Relaxed structures from a DFT study of an ordered monolayer of the silanetriol C6H7F9O3Si (O-H* + R-Si(OH)3 → O-Si(OH)2R* + H2O, R = 1H,1H,2H,2H-perfluorohexyl) on 4H-SiC(0001), with one OH on each top Si atom

They can include metastable forms, forms that only their symmetry keeps from distorting, and reference structures, such as a clean host or a free molecule. Many lattices were held, and may come from another functional. Learned potentials proposed many of the starting structures, and made any amorphous part.

A slab (40 C, 18 F, 24 H, 11 O and 30 Si atoms), relaxed in rev-vdW-DF2 with the first 21 atoms held:
123
Lattice="-7.9889 -7.6873 0 2.663 -4.6124 0 0 0 42" pbc="T T F"
H -5.326 -9.224 1
H -2.663 -7.687 1
H -5.326 -6.15 1
H 0 -6.149 1
H -2.663 -4.612 1
H 0 -3.075 1
H 0 0 1
C -5.326 -9.225 2.098
C -2.663 -7.687 2.098
C -5.326 -6.15 2.098
C 0 -6.15 2.098
C -2.663 -4.612 2.098
C 0 -3.075 2.098
C 0 0 2.098
Si -4.438 -10.762 2.729
Si -4.438 -7.687 2.729
Si -1.775 -6.15 2.729
Si -4.438 -4.612 2.729
Si 0.888 -4.612 2.729
Si -1.775 -3.075 2.729
Si 0.888 -1.538 2.729
C -4.438 -10.761 4.627
C -4.439 -7.687 4.627
C -1.774 -6.15 4.624
C -4.44 -4.612 4.626
C 0.889 -4.613 4.625
C -1.774 -3.078 4.623
C 0.888 -1.536 4.625
Si -5.327 -9.225 5.262
Si -2.664 -7.685 5.259
Si 0.003 -6.153 5.256
Si -5.326 -6.149 5.263
Si -2.665 -4.614 5.257
Si 2.663 -4.611 5.26
Si 0.002 -3.074 5.258
C -2.664 -7.683 7.15
C 0.005 -6.155 7.143
C -2.666 -4.615 7.146
C 0.002 -3.074 7.149
C -5.326 -12.297 7.154
C -5.327 -9.225 7.156
C -5.327 -6.149 7.158
Si -3.549 -9.217 7.79
Si -6.216 -7.689 7.794
Si -0.888 -7.689 7.789
Si -3.551 -6.148 7.798
Si -0.887 -4.62 7.772
Si 1.774 -3.077 7.797
Si -0.885 -1.536 7.792
C -0.884 -4.628 9.65
C -3.545 -9.21 9.687
C -6.213 -7.689 9.699
C -0.887 -7.691 9.682
C -3.55 -6.146 9.713
C 1.775 -3.078 9.714
C -0.877 -1.536 9.694
Si -5.313 -9.223 10.299
Si -7.984 -7.692 10.331
Si -2.649 -7.674 10.332
Si 0.002 -6.16 10.31
Si -5.326 -6.142 10.292
Si -2.643 -4.605 10.298
Si -0.013 -3.099 10.28
O -0.044 -6.32 11.936
O -2.398 -4.565 11.936
O -0.089 -3.249 11.947
O -5.142 -9.289 11.964
O -7.939 -7.661 11.983
O -2.653 -7.625 11.967
O -5.414 -6.099 11.967
H -3.64 -10.333 12.206
H -0.963 -3.684 12.19
H -5.924 -9.428 12.577
H 0.349 -5.7 12.599
H -3.113 -4.444 12.623
H 0.475 -2.48 13.258
H -4.61 -5.339 13.362
H -4.653 -8.171 13.451
Si -2.515 -7.78 13.597
Si 0.098 -0.304 13.587
O -4.26 -4.543 13.842
O 0.908 -1.738 13.79
H -1.577 -5.563 13.888
O 1.162 -5.061 13.975
O -4.053 -7.885 14.175
H -6.102 -6.438 14.305
C -1.605 -6.457 14.524
H -0.572 -6.828 14.614
C -4.43 -11.334 14.679
H -5.068 -10.434 14.668
H 0.873 -5.18 14.901
F -1.377 -3.849 15.68
H -3.203 -5.749 15.848
C -2.158 -6.095 15.91
C -6.92 -7.232 16.122
H -6.082 -7.946 16.177
H -7.816 -7.744 16.511
C -1.335 -4.967 16.494
F -2.978 -9.876 16.576
H -2.123 -6.946 16.608
F 0.021 -5.342 16.551
C -3.978 -10.693 17.068
F -5.109 -9.901 17.206
F -2.971 -3.925 17.838
C -1.737 -4.521 17.93
F -0.589 -2.426 17.855
F -4.939 -7.063 18.382
C -6.205 -6.543 18.489
C -0.76 -3.531 18.646
F -1.855 -5.641 18.707
F 0.452 -4.135 18.825
F -7.048 -7.545 18.895
F -2.933 -8.925 19.124
C -3.532 -10.059 19.6
F -4.82 -9.769 19.947
F -2.392 -2.364 19.982
C -1.22 -3.031 20.054
F -0.275 -2.191 20.537
F -4.102 -5.915 20.693
C -5.435 -5.849 20.906
F -1.357 -4.068 20.91
F -5.865 -7.047 21.365
F -3.007 -9.524 21.855

A slab (40 C, 18 F, 24 H, 11 O and 30 Si atoms), relaxed in rev-vdW-DF2 with the first 21 atoms held:
123
Lattice="-7.9889 -7.6873 0 2.663 -4.6124 0 0 0 42" pbc="T T F"
H -5.326 -9.224 1
H -2.663 -7.687 1
H -5.326 -6.15 1
H 0 -6.149 1
H -2.663 -4.612 1
H 0 -3.075 1
H 0 0 1
C -5.326 -9.225 2.098
C -2.663 -7.687 2.098
C -5.326 -6.15 2.098
C 0 -6.15 2.098
C -2.663 -4.612 2.098
C 0 -3.075 2.098
C 0 0 2.098
Si -4.438 -10.762 2.729
Si -4.438 -7.687 2.729
Si -1.775 -6.15 2.729
Si -4.438 -4.612 2.729
Si 0.888 -4.612 2.729
Si -1.775 -3.075 2.729
Si 0.888 -1.538 2.729
C -4.438 -10.762 4.626
C -4.439 -7.687 4.626
C -1.774 -6.149 4.624
C -4.44 -4.612 4.626
C 0.888 -4.613 4.626
C -1.774 -3.076 4.625
C 0.887 -1.537 4.625
Si -5.327 -9.226 5.261
Si -2.663 -7.684 5.258
Si -5.326 -6.15 5.26
Si 0.002 -6.152 5.259
Si -2.664 -4.613 5.258
Si 2.663 -4.612 5.261
Si 0.002 -3.074 5.261
C -2.664 -7.681 7.148
C 0.004 -6.154 7.148
C -2.665 -4.612 7.149
C -5.328 -9.227 7.154
C -5.328 -6.15 7.155
C 0.004 -3.074 7.153
C 0 0.001 7.153
Si -3.549 -9.217 7.782
Si -6.217 -7.691 7.793
Si -0.89 -7.687 7.792
Si -3.552 -6.145 7.793
Si -0.885 -4.616 7.781
Si 1.778 -3.079 7.803
Si -0.885 -1.536 7.796
C -6.205 -10.769 9.719
C -3.546 -9.209 9.673
C -6.215 -7.69 9.698
C -0.894 -7.69 9.691
C -3.553 -6.14 9.709
C -0.881 -4.621 9.662
C -0.881 -1.536 9.696
Si -5.317 -9.224 10.304
Si -2.663 -7.674 10.316
Si -0.001 -6.158 10.316
Si -5.332 -6.14 10.275
Si -2.641 -4.601 10.301
Si -0.002 -3.088 10.297
Si 0.004 -0.014 10.346
O -0.066 -6.326 11.943
O -2.412 -4.571 11.944
O -5.25 -9.393 11.957
O -7.925 -7.717 11.996
O -2.742 -7.625 11.963
O -5.436 -6.127 11.959
O -0.046 -3.192 11.959
H -3.7 -10.449 12.188
H -0.908 -3.6 12.246
H -5.068 -8.647 12.578
H 0.299 -5.681 12.603
H -3.138 -4.444 12.607
H -4.697 -5.345 13.262
H 0.604 -2.412 13.397
Si -2.572 -7.811 13.571
Si 0 -0.293 13.611
O -4.363 -4.59 13.83
H -1.641 -5.59 13.866
O 1.027 -4.941 13.927
O -4.153 -7.96 14.083
O 0.727 -1.685 14.065
H -6.225 -6.418 14.363
H -5.217 -10.348 14.51
C -1.685 -6.477 14.512
H -0.653 -6.848 14.625
C -4.596 -11.244 14.668
H 0.742 -5.179 14.829
H -4.299 -8.405 14.939
F -1.515 -3.848 15.682
H -3.31 -5.762 15.795
C -2.267 -6.107 15.884
C -7.26 -7.034 16.152
H -6.554 -7.857 16.336
F -3.189 -9.734 16.515
C -1.467 -4.97 16.486
H 2.404 -4.308 16.498
H -2.239 -6.952 16.591
F -0.111 -5.327 16.567
C -4.235 -10.482 17.05
F -5.304 -9.601 17.157
F -3.155 -3.974 17.802
C -1.908 -4.541 17.917
F -0.815 -2.415 17.894
F -5.209 -6.837 18.383
C -6.464 -6.289 18.484
F -2.018 -5.666 18.689
C -0.973 -3.533 18.664
F -7.321 -7.259 18.93
F 0.252 -4.108 18.86
F -3.175 -8.65 19.014
C -3.761 -9.763 19.552
F -5.041 -9.46 19.918
F -0.02 -7.084 19.994
C -1.473 -3.067 20.071
F -4.306 -5.575 20.609
F -0.585 -2.173 20.564
C -5.631 -5.498 20.853
F -1.553 -4.112 20.923
F -6.052 -6.675 21.371
F -3.178 -9.133 21.766

A slab (40 C, 18 F, 24 H, 11 O and 30 Si atoms), relaxed in rev-vdW-DF2 with the first 21 atoms held:
123
Lattice="-7.9889 -7.6873 0 2.663 -4.6124 0 0 0 42" pbc="T T F"
H -5.326 -9.224 1
H -2.663 -7.687 1
H -5.326 -6.15 1
H 0 -6.149 1
H -2.663 -4.612 1
H 0 -3.075 1
H 0 0 1
C -5.326 -9.225 2.098
C -2.663 -7.687 2.098
C -5.326 -6.15 2.098
C 0 -6.15 2.098
C -2.663 -4.612 2.098
C 0 -3.075 2.098
C 0 0 2.098
Si -4.438 -10.762 2.729
Si -4.438 -7.687 2.729
Si -1.775 -6.15 2.729
Si -4.438 -4.612 2.729
Si 0.888 -4.612 2.729
Si -1.775 -3.075 2.729
Si 0.888 -1.538 2.729
C -4.44 -10.762 4.626
C -4.436 -7.688 4.623
C -1.775 -6.149 4.626
C -4.437 -4.615 4.626
C 0.889 -4.612 4.628
C -1.776 -3.073 4.627
C 0.886 -1.538 4.626
Si -5.328 -9.222 5.256
Si -7.987 -7.688 5.263
Si -2.66 -7.689 5.256
Si -5.328 -6.154 5.257
Si -0.001 -6.148 5.262
Si -2.661 -4.611 5.261
Si -0.002 -3.076 5.263
C -5.328 -9.22 7.145
C -2.659 -7.691 7.146
C -5.329 -6.157 7.148
C -7.986 -7.687 7.159
C -0.001 -6.146 7.156
C -2.661 -4.61 7.155
C -0.003 -3.076 7.156
Si -6.212 -10.756 7.785
Si -3.554 -9.23 7.777
Si -6.212 -7.692 7.807
Si -0.884 -7.682 7.796
Si -3.551 -6.153 7.772
Si -0.888 -4.613 7.807
Si -0.891 -1.536 7.796
C -6.211 -10.75 9.669
C -3.554 -9.238 9.663
C -6.213 -7.698 9.742
C -0.883 -7.681 9.705
C -3.553 -6.159 9.658
C -0.892 -4.614 9.726
C -0.892 -1.535 9.692
Si -5.311 -9.242 10.345
Si -2.674 -7.696 10.264
Si -5.318 -6.147 10.296
Si -2.677 -4.628 10.298
Si 2.644 -4.602 10.298
Si 0.009 -3.064 10.3
Si 0.011 -6.15 10.358
O -2.78 -7.783 11.931
O 0.206 -3.032 11.937
O -5.219 -9.291 11.988
O 0.106 -6.156 11.997
O -5.189 -5.947 11.953
O -2.758 -4.755 11.961
O 2.565 -4.5 11.965
H -2.912 -8.731 12.189
H -3.565 -5.268 12.238
H 1.813 -3.913 12.25
H -5.522 -6.607 12.646
H -0.363 -3.538 12.594
H -7.033 -7.598 13.172
H -1.879 -7.391 13.302
H -1.838 -4.42 13.429
Si -5.412 -9.072 13.626
Si -0.238 -5.969 13.607
O -6.199 -7.611 13.738
O -0.917 -4.447 13.803
H -2.991 -9.389 14.019
O -1.267 -7.149 14.044
H 0.786 -2.672 14.213
O -6.231 -10.34 14.28
H -0.619 -0.771 14.36
C -3.822 -8.939 14.58
H -3.59 -7.865 14.681
C -1.436 -1.397 14.744
H -1.105 -2.448 14.773
F -4.144 -5.357 15.805
H -4.053 -10.664 15.913
C -3.834 -9.587 15.975
C 0.866 -5.559 16.171
H 0.69 -4.473 16.212
H -0.043 -6.058 16.546
C -2.466 -9.412 16.614
H -4.584 -9.126 16.637
F -7.446 -8.513 16.64
F -2.164 -8.074 16.75
C -0.672 -1.279 17.131
F -0.55 -2.655 17.269
F -5.092 -6.824 17.838
C -4.994 -5.464 18.015
F -2.606 -5.545 18.046
F 2.007 -3.923 18.436
C 1.805 -5.276 18.549
F -3.388 -9.671 18.786
C -3.677 -5.159 18.802
F 0.511 -5.487 18.946
F -3.586 -3.816 19.039
F -6.624 -8.97 19.192
C 0.085 -1.211 19.667
F -0.33 -2.463 20.018
F -3.666 -7.204 20.085
C -3.548 -5.863 20.193
F -2.327 -5.579 20.705
F -4.567 -11.473 20.757
F -4.49 -5.407 21.049
C 0.128 -0.348 20.97
F 1.542 -4.712 21.427
F -7.179 -8.718 21.921

A slab (22 C, 9 F, 13 H, 6 O and 17 Si atoms), relaxed in rev-vdW-DF2 with the first 12 atoms held:
67
Lattice="-5.3259 -3.0749 0 2.663 -4.6124 0 0 0 42" pbc="T T F"
H -2.663 -4.612 1
H 0 -3.075 1
H -2.663 -1.537 1
H 0 0 1
C -2.663 -4.612 2.098
C 0 -3.075 2.098
C -2.663 -1.538 2.098
C 0 0 2.098
Si -1.775 -6.15 2.729
Si 0.888 -4.612 2.729
Si -1.775 -3.075 2.729
Si 0.888 -1.537 2.729
C -1.775 -6.15 4.625
C 0.888 -4.613 4.625
C -1.774 -3.077 4.625
C 0.887 -1.537 4.625
Si -2.664 -4.614 5.259
Si 2.663 -4.611 5.261
Si 0.001 -3.075 5.259
Si -2.662 -1.54 5.258
C -2.661 -1.541 7.148
C -2.663 -7.684 7.154
C -2.665 -4.614 7.151
C 0.001 -3.075 7.151
Si -0.887 -4.617 7.779
Si -3.551 -3.076 7.794
Si 1.774 -3.073 7.799
Si -0.886 -1.536 7.791
C -0.884 -4.624 9.665
C -3.551 -3.079 9.695
C 1.774 -3.074 9.718
C -0.88 -1.535 9.689
Si -2.645 -4.611 10.305
Si -5.321 -3.076 10.319
Si -0.011 -3.089 10.288
Si -2.659 -1.545 10.314
O -2.416 -4.583 11.951
O 2.646 -4.609 11.965
O -0.072 -3.211 11.963
O -2.694 -1.696 11.951
H -0.947 -3.614 12.231
H 0.358 -5.648 12.57
H -3.152 -4.57 12.62
H 0.544 -2.391 13.26
Si 0.112 -0.227 13.567
H -1.597 -5.708 13.849
O 0.935 -1.647 13.819
O 1.19 -4.962 14.043
C -1.643 -6.587 14.508
H -3.272 -2.338 14.63
H 0.959 -5.207 14.957
F -1.42 -3.957 15.677
H -3.271 -5.822 15.75
C -2.239 -6.194 15.867
C -1.425 -5.077 16.486
H -2.25 -7.035 16.58
F -0.084 -5.469 16.61
F -3.125 -4.027 17.75
C -1.896 -4.624 17.901
F -0.765 -2.518 17.89
F -2.057 -5.736 18.684
C -0.954 -3.631 18.661
F 0.258 -4.224 18.878
F -2.665 -2.547 19.974
C -1.461 -3.151 20.061
F -0.568 -2.261 20.555
F -1.554 -4.19 20.92

A slab (22 C, 9 F, 13 H, 6 O and 17 Si atoms), relaxed in rev-vdW-DF2 with the first 12 atoms held:
67
Lattice="-5.3259 3.0749 0 0 -6.1498 0 0 0 42" pbc="T T F"
H 0 -3.075 1
H -2.663 -1.537 1
H 0 0 1
H -2.663 1.538 1
C 0 -3.075 2.098
C -2.663 -1.537 2.098
C 0 0 2.098
C -2.663 1.537 2.098
Si -1.775 -3.075 2.729
Si -4.438 -1.537 2.729
Si -1.775 0 2.729
Si -4.438 1.537 2.729
C -1.776 -3.075 4.627
C -4.438 -1.537 4.624
C -1.774 0.001 4.623
C -4.438 1.536 4.625
Si -0.001 -3.075 5.261
Si -2.663 -1.533 5.257
Si -2.664 1.536 5.26
Si -5.325 3.074 5.256
C -2.663 -1.529 7.147
C -5.321 3.072 7.144
C -0.004 -3.077 7.155
C -2.665 1.535 7.153
Si -0.886 -4.623 7.786
Si -3.545 -3.067 7.783
Si -0.89 -1.534 7.791
Si -3.557 0 7.798
C -0.881 -4.637 9.684
C -3.531 -3.059 9.673
C -0.89 -1.533 9.688
C -3.563 0.004 9.716
Si -2.654 -4.604 10.274
Si -5.292 -3.091 10.313
Si -0.021 -3.083 10.295
Si -2.656 -1.525 10.338
O -2.563 -4.531 11.946
O -5.02 -3.153 11.941
O -0.149 -3.144 11.963
O -2.602 -1.5 11.983
H -0.98 -3.631 12.21
H -3.384 -4.111 12.311
H -0.38 -0.189 12.667
H -4.556 -0.1 13.33
Si -2.679 -1.254 13.602
O -1.256 -0.458 13.989
H -1.822 -3.487 14.138
O -3.952 -0.357 14.081
H -3.573 -3.42 14.419
C -2.629 -2.863 14.554
H -1.308 0.276 14.631
F -1.13 -4.697 16.136
C -2.359 -2.654 16.053
H -1.438 -2.067 16.212
H -3.188 -2.121 16.547
F -3.295 1.377 16.651
C -2.17 -3.983 16.752
C -1.792 -3.881 18.257
F -0.553 -3.3 18.347
F -1.132 -0.046 18.311
F -2.698 -3.053 18.868
C -1.776 0.916 19.045
F -3.062 0.513 19.254
F -5.061 -1.927 20.297
C -1.067 -5.176 20.435
F -1.28 -0.196 21.082
F -1.569 -4.167 21.185

A slab (22 C, 9 F, 13 H, 6 O and 17 Si atoms), relaxed in rev-vdW-DF2 with the first 12 atoms held:
67
Lattice="-5.3259 3.0749 0 0 -6.1498 0 0 0 42" pbc="T T F"
H 0 -3.075 1
H -2.663 -1.537 1
H 0 0 1
H -2.663 1.538 1
C 0 -3.075 2.098
C -2.663 -1.537 2.098
C 0 0 2.098
C -2.663 1.537 2.098
Si -1.775 -3.075 2.729
Si -4.438 -1.537 2.729
Si -1.775 0 2.729
Si -4.438 1.537 2.729
C -1.775 -3.076 4.625
C -4.437 -1.539 4.624
C -1.775 0.002 4.625
C -4.439 1.537 4.628
Si 0 -6.149 5.26
Si 0 -3.079 5.258
Si -2.661 -1.537 5.257
Si -2.663 1.538 5.261
C -2.658 -1.535 7.145
C -5.325 -0.008 7.148
C -0.001 -6.148 7.154
C -2.666 1.539 7.156
Si -0.893 -4.613 7.799
Si -3.549 -3.065 7.787
Si -0.881 -1.546 7.784
Si -3.552 -0.004 7.791
C -0.899 -4.617 9.717
C -3.544 -3.052 9.685
C -0.868 -1.554 9.674
C -3.551 -0.006 9.688
Si -2.629 -1.523 10.314
Si -5.317 -0.013 10.339
Si -2.684 1.544 10.296
Si -5.317 3.065 10.275
O -2.358 -1.465 11.942
O -5.226 2.99 11.947
O -5.257 -0.04 11.983
O -2.811 1.604 11.963
H -3.644 2.088 12.211
H -0.721 -0.505 12.312
H -3.043 -1.369 12.67
H -1.891 -4.502 13.334
Si -0.008 -3.357 13.602
O -3.925 -1.102 13.993
O -1.293 -4.236 14.085
H -4.451 1.943 14.18
H -0.89 -1.188 14.386
H -4.006 -1.83 14.64
C -5.282 1.324 14.555
C -5.082 1.096 16.063
F -4.135 -2.864 16.306
H -4.114 0.61 16.265
H -0.551 -2.616 16.489
F -1.001 -0.035 16.631
C -5.116 2.412 16.808
C -4.848 2.308 18.337
F -3.729 1.54 18.534
F -0.177 -4.615 18.611
F -3.356 -2.047 18.83
F -0.59 -1.413 18.905
C -4.625 -2.48 19.079
C -4.808 -2.547 20.629
F -0.783 0.377 20.959
F -4.099 -3.576 21.15
F -4.36 -1.392 21.173

A slab (26 C, 9 F, 15 H, 7 O and 21 Si atoms), relaxed in rev-vdW-DF2 with the first 15 atoms held:
78
Lattice="-5.3259 -6.1498 0 2.663 -4.6124 0 0 0 42" pbc="T T F"
H -2.663 -7.687 1
H 0 -6.149 1
H -2.663 -4.612 1
H 0 -3.075 1
H 0 0 1
C -2.663 -7.687 2.098
C 0 -6.15 2.098
C -2.663 -4.612 2.098
C 0 -3.075 2.098
C 0 0 2.098
Si -1.775 -9.225 2.729
Si -1.775 -6.15 2.729
Si 0.888 -4.612 2.729
Si -1.775 -3.075 2.729
Si 0.888 -1.538 2.729
C -1.774 -9.224 4.625
C -4.436 -7.69 4.624
C -1.777 -6.147 4.627
C 0.888 -4.615 4.624
C -1.777 -3.075 4.625
Si -2.66 -7.686 5.262
Si -0.003 -6.151 5.263
Si -2.664 -4.609 5.265
Si -0.001 -3.078 5.255
Si 0.002 -0.002 5.254
C -0.002 -3.079 7.141
C 0.002 -0.003 7.139
C -2.659 -7.685 7.155
C -0.004 -6.152 7.158
C -2.665 -4.608 7.163
Si -0.888 -7.686 7.814
Si -3.554 -6.148 7.792
Si -0.887 -4.612 7.798
Si 1.775 -3.08 7.772
Si -0.885 -1.54 7.78
C 1.775 -3.088 9.65
C -0.889 -7.69 9.75
C -3.551 -6.151 9.693
C -0.887 -4.618 9.705
C -0.882 -1.547 9.665
Si -2.687 -7.708 10.29
Si 0.027 -6.145 10.326
Si -2.656 -4.633 10.329
Si 0.012 -3.079 10.294
Si -0.002 -0.009 10.303
O 0.237 -3.015 11.937
O -2.808 -7.812 11.958
O 0.255 -6.05 11.964
O -2.596 -4.721 11.975
O 0.009 -0.042 11.961
H -3.642 -8.317 12.205
H 1.858 -5.098 12.307
H -0.36 -3.389 12.64
H -0.292 -6.495 12.667
H -1.827 -7.639 13.127
Si -2.758 -4.347 13.552
O -1.01 -7.593 13.737
H -3.761 -6.518 13.803
O -1.208 -3.948 14.003
C -3.45 -5.769 14.547
H -2.792 -9.542 14.839
H -1.083 -3.345 14.758
F -0.331 -1.383 15.035
H -2.642 -6.211 15.152
C -4.656 -5.411 15.428
C 0.082 -0.513 16.045
H -1.726 -9.331 16.244
F 0.585 -4.164 16.252
F 0.409 -6.962 16.555
F -4.304 -7.348 16.79
C 1.518 -4.87 16.97
C 0.802 -6.125 17.569
F -1.452 -5.272 17.652
F 1.936 -4.09 18.017
C -0.485 -5.837 18.412
F -0.989 -2.182 18.376
F -0.952 -7.016 18.887
F -0.216 -5.025 19.455

A slab (26 C, 9 F, 15 H, 7 O and 21 Si atoms), relaxed in rev-vdW-DF2 with the first 15 atoms held:
78
Lattice="-5.3259 -6.1498 0 2.663 -4.6124 0 0 0 42" pbc="T T F"
H -2.663 -7.687 1
H 0 -6.149 1
H -2.663 -4.612 1
H 0 -3.075 1
H 0 0 1
C -2.663 -7.687 2.098
C 0 -6.15 2.098
C -2.663 -4.612 2.098
C 0 -3.075 2.098
C 0 0 2.098
Si -1.775 -9.225 2.729
Si -1.775 -6.15 2.729
Si 0.888 -4.612 2.729
Si -1.775 -3.075 2.729
Si 0.888 -1.538 2.729
C -1.775 -9.223 4.627
C -1.777 -6.148 4.626
C 0.889 -4.616 4.624
C -1.777 -3.076 4.625
C 0.889 -1.539 4.624
Si -2.662 -7.684 5.263
Si -5.322 -6.151 5.256
Si -0.003 -6.152 5.259
Si -2.665 -4.611 5.265
Si 0 -3.079 5.253
C -5.321 -6.151 7.145
C -0.001 -3.08 7.139
C -2.662 -7.683 7.159
C -0.004 -6.154 7.15
C -2.666 -4.61 7.163
Si -0.889 -7.687 7.811
Si -3.551 -6.146 7.807
Si -0.887 -4.616 7.791
Si 1.775 -3.078 7.774
Si -0.887 -1.541 7.77
C -0.889 -7.686 9.733
C -3.546 -6.144 9.725
C -0.882 -4.618 9.692
C 1.778 -3.086 9.659
C -0.882 -1.546 9.653
Si -2.675 -7.709 10.315
Si 0.025 -6.147 10.307
Si 0.013 -3.075 10.272
Si -0.005 -0.01 10.289
Si -2.645 -4.608 10.35
O 0.151 -3.028 11.942
O -2.735 -7.819 11.978
O 0.293 -6.125 11.954
O 2.579 -4.681 11.956
O -2.53 -4.552 11.981
H 1.705 -5.058 12.244
H -3.563 -8.271 12.288
H -0.665 -2.708 12.385
H -0.448 -6.136 12.648
H -4.676 -5.535 13.335
H -2 -7.046 13.377
Si -2.569 -4.898 13.602
O -1.584 -6.238 13.784
O -4.112 -5.132 14.045
H -1.682 -2.647 14.061
C -1.84 -3.553 14.668
H 0.212 -4.36 14.78
F 0.455 -1.806 14.973
C -0.553 -3.903 15.429
H -2.631 -3.271 15.381
C 0.054 -2.64 16.011
F -3.144 -9.8 16.238
H -0.754 -4.615 16.245
F -2.893 -6.999 16.443
F -0.88 -1.935 16.746
C 1.281 -2.895 16.934
C -3.301 -7.786 17.483
F -1.064 -8.681 17.593
F 0.84 -3.626 18.011
C -2.022 -8.079 18.336
F -4.157 -7.071 18.272
F -1.529 -6.899 18.784
F -2.305 -8.859 19.401

A slab (26 C, 9 F, 15 H, 7 O and 21 Si atoms), relaxed in rev-vdW-DF2 with the first 15 atoms held:
78
Lattice="-5.3259 -6.1498 0 2.663 -4.6124 0 0 0 42" pbc="T T F"
H -2.663 -7.687 1
H 0 -6.149 1
H -2.663 -4.612 1
H 0 -3.075 1
H 0 0 1
C -2.663 -7.687 2.098
C 0 -6.15 2.098
C -2.663 -4.612 2.098
C 0 -3.075 2.098
C 0 0 2.098
Si -1.775 -9.225 2.729
Si -1.775 -6.15 2.729
Si 0.888 -4.612 2.729
Si -1.775 -3.075 2.729
Si 0.888 -1.538 2.729
C -1.777 -9.226 4.625
C -1.774 -6.153 4.625
C 0.888 -4.61 4.627
C -1.773 -3.076 4.625
C 0.886 -1.535 4.627
Si -2.665 -7.689 5.259
Si 0.004 -6.151 5.256
Si -2.663 -4.616 5.253
Si 2.661 -4.611 5.265
Si 0.001 -3.072 5.264
C 0.006 -6.151 7.145
C -2.663 -4.617 7.139
C -2.667 -7.691 7.15
C 2.661 -4.609 7.163
C 0.001 -3.07 7.16
Si -0.887 -7.69 7.771
Si -3.55 -6.152 7.792
Si -0.888 -4.615 7.775
Si 1.774 -3.073 7.811
Si -0.887 -1.533 7.807
C -0.882 -7.695 9.653
C -3.545 -6.155 9.692
C -0.884 -4.622 9.66
C 1.774 -3.073 9.733
C -0.882 -1.531 9.726
Si -2.638 -7.683 10.307
Si -0.005 -6.159 10.289
Si -2.65 -4.612 10.273
Si -0.011 -3.095 10.315
Si -5.307 -6.144 10.352
O -2.512 -4.565 11.943
O -2.371 -7.66 11.955
O -0.083 -6.219 11.956
O -5.19 -6.089 11.984
O -0.069 -3.205 11.979
H -0.957 -6.595 12.243
H -0.896 -3.656 12.29
H -3.329 -4.244 12.385
H -3.111 -7.669 12.649
H 0.651 -5.537 13.335
H 0.663 -2.429 13.378
Si 0.094 -0.283 13.606
O -4.248 -7.772 13.79
O 1.212 -5.131 14.046
H -1.693 -8.791 14.055
C -1.849 -9.692 14.669
H -2.452 -5.863 14.81
F -2.225 -3.316 14.978
H -2.649 -9.408 15.373
C -3.23 -5.41 15.447
C -2.641 -4.134 16.022
H -3.431 -6.118 16.267
F -0.484 -5.074 16.283
F -0.39 -2.241 16.553
F -0.928 -8.034 16.729
C -1.428 -4.365 16.971
F 1.544 -3.856 17.611
C -0.743 -3.091 17.563
F -1.868 -5.131 18.023
C 0.558 -3.355 18.391
F -1.624 -2.454 18.391
F 0.984 -2.174 18.904
F 0.33 -4.21 19.411
